Calculated properties

r²SCAN+U predicts that Mg₃₅Mn₄GeO₄₀ (Cm, monoclinic) has a minimum splitting between the top two valence bands near the VBM of 0.41 eV and a depth of the highest opposite-spin valence state below the valence band maximum of 0.00 eV.